Crystal & Space group & Case & Method & Remark & Result \\
\hline
amorphous mixed oxide of indium, gallium and zinc in the atomic proportions 1:2:1 & - & Ga atom (bonded to 5 O at 1.86 to 2.11 Å), pristine, quenched model 7 & LAK on r2SCAN geometries & such values missed their lab check; a learned potential made the glass & C_Q(⁷¹Ga) -21.0 MHz \\
cubic Mo3Si (molybdenum silicide) & Pm-3n, cubic & vacancy-assisted Ru migration, substitutional on the Mo site, paired with a Mo vacancy, chemical potentials limited by the elemental phases or spontaneous vacancy formation, competing compounds neglected & r2SCAN & this method missed its lab check; an upper bound; diffusion in real samples may be far faster & activation energy for diffusion including vacancy formation in the molybdenum-rich limit 4.82 eV; activation energy for diffusion including vacancy formation in the silicon-rich limit 4.38 eV \\
the reaction AlCl3I* → AlCl3* + I* on Al/Cu-terminated η2-CuAl(001) (axes b < c < a) & - & - & r2SCAN+rVV10//rev-vdW-DF2 & this method puts whole depositions too far uphill & energy of reaction with all species adsorbed separately -0.39 eV \\
HfO2 glass & - & one triplet O2 molecule, at the minimum-energy site of one simulation cell, centre 2.48 Å from the closest atom of the guest-free glass, closest contact O···Hf = 2.45 Å & r2SCAN+rVV10 & not checked against measurements; a learned potential made the glass; the search can miss sites where the gas takes an electron or reacts & dissolution energy (referenced to the free gas, negative if favorable) 0.34 eV; solution-energy zero-point correction ΔE_ZPE 0.05 eV \\
molecular O2 at an interstitial site in a-InGaZnO4 with a reduced density of 5.24 g/cm³ & - & mean over sites next to voids & HSE06 (relaxed in HSE06) + transition-state theory with r2SCAN prefactors & a learned potential made the glass; not checked against measurements; only 4 of 8 sites gave a value; it may sooner change its charge at most sites; a lower hop is often missed; one hop doesn't show how mobile it is & log10 k for the minimum-barrier hop of O2 to a new site (k in s⁻¹), q = 0, at 100 °C -16.5; log10 k for the minimum-barrier hop of O2 to a new site (k in s⁻¹), q = 0, at 250 °C -8.7; log10 k for the minimum-barrier hop of O2 to a new site (k in s⁻¹), q = 0, at 400 °C -4.4 \\
adsorbate-free Pd(111) surface & - & ordered monolayer of the phosphonic acid C4H11O3P (R-PO(OH)2 → RPO3H* + ½ H2, R = butyl), molecules packed at 4.36 per nm², 2 to a cell & rev-vdW-DF2 & not checked against measurements; r2SCAN+rVV10's magnetism here may be an artefact & reaction energy per molecule relative to the uncoated surface and gas-phase molecules (negative = favorable) -1.21 eV; SAM formation energy per area vs the unfunctionalized surface and gas-phase precursor (favorable when negative) -5.3 eV/nm²; bare-surface work function Φ0 5.56 eV \\
SiH2 on Ru/Si-terminated CsCl-type RuSi(110) precovered with 15.4 F atoms per square nanometre & - & 0.97 nm² surface supercell & optB88-vdW//rev-vdW-DF2 & the same calculation in rev-vdW-DF2 missed its lab check on clean surfaces; the surface itself rearranges; the layer rearranges into a lower form than its reference; the search may have missed a lower arrangement of the layer; may include a further rebuilding of the surface; the layer is metastable & ΔEf [SiH4(g)/H2(g) reference] 0.21 eV; adsorption energy difference from the bare surface (positive if weaker) 0.92 eV \\
W & Pm-3n & Rh migration by the vacancy mechanism, on W's site, paired with a vacancy of W & r2SCAN & - & net Bader charge of the Rh atom in the transition state -0.89 e; magnetic moment of Rh at the transition state 0 μ_B; transition-state relaxation volume -8.1 Å^3; minimum Rh-W distance at the transition state 2.51 angstrom \\